Calculated properties

LAU-type SiO2 at 205 K and 2 bar (Kr alone) was studied in VASP (rev-vdW-DF2), where its barrier through the crystal equals 7.20 RT and its log10 of the Henry constant in mmol/(g bar) equals 2.75. cancrinite-type AlAsO4 at 8 bar and 395 K (pure SF6) was studied in VASP (PBE-D3), where its barrier through the crystal equals 1.22 RT.